Calculated properties

* Y₃InTe₆ (space group I4₁/amd): DFT (r2SCAN) volume 37.0 Å³/atom